Computed values

Task: estimate the r²SCAN-D4//ωB97X-D3(BJ) result for gaseous IrCl2Br⁺ (quartet, cation of: bromodichloroiridium) (remark: a ground state's spin is unsure).
Answer: ΔE_elec (doublet − quartet) 0.06 eV